Computed values

- third transition state in the aqueous cleavage of the Ge-Si bond of GeH(OH)2-SiH3 (a cluster model of SiGe) by F⁻ with NH4⁺, 3 further explicit waters, etchant at 1 mol/L, its parts already together, associative path; at this point: H transfer: B3LYP-D4/C-PCM length of the Ge–Si bond to the leaving group 4.228 Å, magnitude of the imaginary vibrational frequency 977 1/cm
- second intermediate in the aqueous oxidation of the Ge-Si bond of Ge(SiH3)2(OH)-SiH3 (a cluster model of SiGe) by H2O2 with HCl, 3 further explicit waters, etchant at 1 mol/L, its parts already together, multistep oxidation; at this point: with the bond broken and nothing in its place: B3LYP-D4/C-PCM length of the Ge–Si bond to the leaving group 4.212 Å
- the first transition state in the aqueous oxidation of the Ge-Si bond of GeH2(OH)-SiH3 (a cluster model of SiGe) by H2O2 with NH3, 3 further explicit waters, etchant at 1 mol/L, its parts already together, multistep oxidation; at this point: Si-O forms: B3LYP-D4/C-PCM length of the Ge–Si bond to the leaving group 2.392 Å, magnitude of the imaginary vibrational frequency 65 1/cm
- second transition state in the aqueous oxidation of the Ge-Si bond of Ge(OH)2-Si on an edge of a ten-atom cage cut from silicon and capped with H, as on a (100) face, with Si elsewhere (a cluster model of SiGe) by H2O2, 3 further explicit waters, etchant at 1 mol/L, multistep oxidation; at this point: Ge-Si breaks and H transfer: B3LYP-D4/C-PCM length of the Ge–Si bond to the leaving group 2.889 Å, magnitude of the imaginary vibrational frequency 388 1/cm
- intermediate along the hydrolytic pathway breaking the Ge-Si bond of GeH3-SiH3 (cluster model for SiGe) by water, aided by NH3, in aqueous medium, 3 further explicit waters, etchant at 1 mol/L, direct path with no adduct; at this point: with the bond broken and a new group on the center: B3LYP-D4/C-PCM length of the Ge–Si bond to the leaving group 4.464 Å, new-bond length d(Ge–O) 1.829 Å, ∠(new ligand–central atom–leaving group) 40 degrees